Q: What does r²SCAN give for Ca$_2$TiO(PO$_4$)$_2$ (space group Cc, no. 9)?
A: The powder d is 5.56 pm/V, the largest d with pump and harmonic polarised alike is 11.5 pm/V and the Miller ratio is 0.355 pm/V.

Q: What does HSE give for CaIn$_2$O$_4$ (space group Fd-3m, no. 227)?
A: The electronic permittivity is 3.51, the refractive index is 1.87, the birefringence is 0.000, the reflectance below the gap is 0.092 and the electronic polarisability is 10.9 Å³ per formula unit.

Task: estimate the r²SCAN result for Pr2O2S (space group P-3m1) (at 600 K).
Answer: frequency below which heat is carried in 100 nm grains (50%) 82 cm-1 and frequency below which heat is carried in 100 nm grains (90%) 169 cm-1

Q: What does HSE give for p-type transport in PrAuGe (space group P6$_3$mc, no. 186)?
A: The highest power factor over relaxation time (300 K) is 1.2 ×10¹⁰ W/(m K² s), the highest power factor over relaxation time (600 K) is 2.6 ×10¹⁰ W/(m K² s) and the highest power factor over relaxation time (900 K) is 2.9 ×10¹⁰ W/(m K² s).

Q: What does r²SCAN give for MgZrPd$_2$Sb$_2$ (space group I-42d, no. 122) (temperature: 300 K)?
A: The lattice thermal conductivity within one 100 nm grain (a) is 4.4 W/(m K), the lattice thermal conductivity within one 100 nm grain (b) is 4.4 W/(m K) and the lattice thermal conductivity within one 100 nm grain (c) is 4.3 W/(m K).

Task: estimate the r²SCAN+rVV10 result for Rb$_3$TaS$_4$ (space group Pnma, no. 62).
Answer: isochoric specific heat at 298 K 0.329 J/(g K)

Task: estimate the r²SCAN + spin-orbit coupling result for p-type transport in BaNbO$_2$N (space group P4mm, no. 99).
Answer: Seebeck coefficient at 900 K (doping 1e+18 per cm³) 853 μV/K, Seebeck coefficient at 900 K (doping 1e+19 per cm³) 655 μV/K, Seebeck coefficient at 900 K (doping 1e+20 per cm³) 457 μV/K and Seebeck coefficient at 900 K (doping 1e+21 per cm³) 260 μV/K

Q: What does r²SCAN give for YBiCu2O2S2 (space group P4mm)?
A: The electronic permittivity is 8.40, the ionic permittivity is 27.4, the refractive index is 2.90, the birefringence is 0.157, the reflectance below the gap is 0.237 and the electronic polarisability is 21.2 Å³ per formula unit.

Q: What does r²SCAN give for Cu$_2$Al$_2$TeS$_3$ (space group C2, no. 5)?
A: The elastic constant (C44) is 46.1 GPa, the elastic constant (C55) is 31.2 GPa, the elastic constant (C66) is 47.3 GPa, the elastic constant (C15) is -12.9 GPa, the elastic constant (C25) is 1.6 GPa and the elastic constant (C35) is 14.1 GPa.

Q: What does r²SCAN give for AgZn2AlS4 (space group I-42m)?
A: The largest longitudinal e is 0.20 C/m², the largest longitudinal d is 2.5 pC/N, the largest shear d is 5.2 pC/N, the size of hydrostatic d is 0.0 pC/N, the largest longitudinal g is 34.0 mV m/N and the largest thickness coupling k2 is 0.4 %.

Task: estimate the r²SCAN result for In$_3$GeO$_6$ (space group Cmc2$_1$, no. 36).
Answer: volume 12.9 Å³/atom

Q: What does r²SCAN give for CaGeN$_2$ (space group I-42d, no. 122)?
A: The static permittivity is 14.7.